First-principles data

At the rev-vdW-DF2 level, the BO/Ir(211) adsorption system shows a shortest bond from adsorbate B to surface Ir of 2.13 Å, a shortest bond from adsorbate O to surface Ir of 2.24 Å and a B-O bond length within the adsorbate of 1.36 Å.
According to rev-vdW-DF2, BN on the silicon-terminated IrSi(011) surface, Miller index referred to axes b < a < c has a shortest bond from adsorbate B to surface Ir of 2.01 Å, a shortest bond from adsorbate N to surface Si of 1.75 Å and a B-N bond length within the adsorbate of 1.34 Å.